Simulation summary

A surface Ti atom (bonded to 2 O and 3 N, and to O of the adsorbate; 1.1 Å below the adsorbate-free surface's top heavy atom; one of 3 alike) beside reacted OH (split into O (on Ti) and H2O (with OH from the slab, with no bond to the surface)) on O-terminated TiN(111) (1 ML of O on the sites of the next N layer, with H on one third of the O atoms) (adsorbed at an areal density of 1.08/nm²) was studied in r2SCAN+rVV10 (remark: an idealized termination; other products may be lower), where its bonded Ti–O distance equals 1.96 Å, its smallest bonded Ti–N distance equals 2.12 Å, its d<sub>max</sub>(Ti–N) equals 2.14 Å and its Ti(surface)-O(adsorbate) bond distance equals 1.96 Å.